| Compound | Case | Functional | Rise of the Sb (at 15.53 fs) [Å] | Rise of the Sb (at 32.18 fs) [Å] | Rise of the Sb (at 47.83 fs) [Å] | Rise of the Sb (at 69.57 fs) [Å] | Rise of the Sb (at 95.33 fs) [Å] | Rise of the Sb (at 125.38 fs) [Å] |
|---|---|---|---|---|---|---|---|---|
| (110) face of GaSb with no adsorbed species | recoil ejection of Sb from the surface, outermost Sb atom with 3 Sb-Ga bonds to the surface, 7.927 eV recoil along the outward surface normal, 1.58 nm² cell, 0 K, single trajectory | r2SCAN molecular dynamics | 0.54 | 1.08 | 1.52 | 2.04 | 2.56 | 3.05 |